Simulation summary

Si-N cleavage reaction in silicon nitride wet etching by aqueous HF2⁻ (model cluster Si(NH2)F2-NH2), 3 additional explicit water molecules, 1 M etchant, associative mechanism by ωB97M-V/SMD//B3LYP-D4 (remark: this method missed its lab check) → Gibbs energy of the third intermediate relative to the separated reactants (adduct, 25 °C) -54.8 kJ/mol, Gibbs energy of the fourth transition state relative to the separated reactants (Si-N breaks, 25 °C) -29.0 kJ/mol, Gibbs energy of the product complex relative to the separated reactants (25 °C) -105.1 kJ/mol
Si(NH2)3-NHSi(OH)3 + HF reaction in water (Si–N bond breaking, silicon nitride cluster model), 3 additional explicit water molecules, 1 M etchant, associative mechanism by r²SCAN-D4/SMD//B3LYP-D4 (remark: this method missed its lab check) → Gibbs energy of the third intermediate relative to the separated reactants (adduct, 25 °C) -24.4 kJ/mol, Gibbs energy of the fourth transition state relative to the separated reactants (Si-N breaks, 25 °C) -19.2 kJ/mol, Gibbs energy of the product complex relative to the separated reactants (25 °C) -105.7 kJ/mol